First-principles data

zirconium technetium phosphide ZrTcP (P-62m) / r²SCAN / density 7.89 g/cm³ / energy above competing phases -124 meV/atom / cohesive energy 6.27 eV/atom / states at Fermi level 0.51 per eV per atom
vacancy-ordered double perovskite Cs2PdBr6 / rev-vdW-DF2 / density 4.77 g/cm³ / energy above competing phases -51 meV/atom
scandium platinum antimonide Sc5Pt2Sb (I4/mcm) / r²SCAN / density 7.25 g/cm³ / energy above competing phases 24 meV/atom / cohesive energy 5.30 eV/atom / states at Fermi level 0.65 per eV per atom
Y6C2I7 (C2/m) / r2SCAN+rVV10 / density 5.46 g/cm³ / energy above competing phases -13 meV/atom / cohesive energy 4.75 eV/atom / states at Fermi level 0.26 per eV per atom
tantalum silicide TaSi (Cmcm) / r²SCAN / density 11.48 g/cm³ / energy above competing phases 139 meV/atom / cohesive energy 6.75 eV/atom / states at Fermi level 0.47 per eV per atom
thallium arsenide TlAs (P21/m) / r²SCAN / density 8.04 g/cm³ / cohesive energy 2.49 eV/atom / states at Fermi level 0.278 per eV per atom
platinum gallium germanide PtGaGe (F-43m) / PBE / density 10.17 g/cm³ / energy above competing phases -18 meV/atom / cohesive energy 4.44 eV/atom / states at Fermi level 0.34 per eV per atom
potassium lanthanum oxide KLaO2 (R-3m) / r²SCAN / density 4.69 g/cm³ / energy above competing phases -112 meV/atom / cohesive energy 5.48 eV/atom [experimental value: density 4.68 g/cm³ (α-NaFeO2 type, powder, directly measured, not X-ray density)]